DFT results

formula  system  functional  remark  out-of-plane distance between metal-ion layers 1 and 2, numbered from the termination with the higher vacuum level [Å]  out-of-plane distance between metal-ion layers 2 and 3, numbered from the termination with the higher vacuum level [Å]  out-of-plane distance between metal-ion layers 3 and 4, numbered from the termination with the higher vacuum level [Å]  out-of-plane distance between metal-ion layers 4 and 5, numbered from the termination with the higher vacuum level [Å]  out-of-plane distance between metal-ion layers 5 and 6, numbered from the termination with the higher vacuum level [Å]  out-of-plane distance between metal-ion layers 6 and 7, numbered from the termination with the higher vacuum level [Å]
freestanding 10-cation-layer (010) slab cleaved from bulk C2/m β-Ga2O3  planes indexed in a 12.2 Å × 3.0 Å × 5.8 Å cell, 3 O → 2 N exchanges at a coverage of 2 per 69 Å² cell on each face  r²SCAN+rVV10  not checked against measurements; it may have no barrier to the lower form; only metastable  1.355  1.774  1.414  1.584  1.481  1.573